Simulation summary

crystal & space group & system & functional & remark & result \\
\hline
FeGe2 & I4/mcm & arsenic substituting for germanium (As_Ge), sublattice concentration 1/16 & PET-OMat-S (machine-learned potential) & - & substitution energy E_sub 0.10 eV \\
Pd3ZnIn2 & P4/mmm & (101) surface plane, t_film = 9.0 Å & HSE06 hybrid DFT & - & computed energy gap 0.00 eV \\
CaTlBr3 & - & indium substituting for calcium (In_Ca) in a sheet, sublattice concentration 1/6 & r2SCAN meta-GGA & - & substitution energy E_sub 4.71 eV \\
MnP-type PtSi & - & zirconium substituting for platinum (Zr_Pt), Zr doping level: 12.5% & r2SCAN meta-GGA & - & a 5.653 Å; b lattice parameter 3.579 Å; unit cell dimension c 6.161 Å; average bond length at the dopant site (10 nearest neighbors) 2.763 Å; per-atom volume change ΔV/V0 3.342 % \\
BaAl2Si2 & I4/mmm & (101) surface plane, t_film = 12.0 Å & GGA-PBEsol & - & vacuum work function 4.20 eV \\
Ge11Si & P1 & neutral germanium self-interstitial (Ge_i), Ge-rich environment, 36 atoms per supercell & GGA-PBEsol & doubtful & formation enthalpy 3.29 eV \\
ordered MoS1.5Te0.5 & C2/m & neutral molybdenum antisite on the tellurium site (Mo_Te), 24-atom host supercell, chemical potentials taken from the elemental phases & HSE06 hybrid DFT & doubtful: it includes the strain energy of another functional's geometry & formation enthalpy 4.02 eV \\
Zn2Al3InSi2N8 & C2 & - & DFT-LDA & doubtful: it includes the strain energy of another functional's geometry & E_form -1.45 eV/atom \\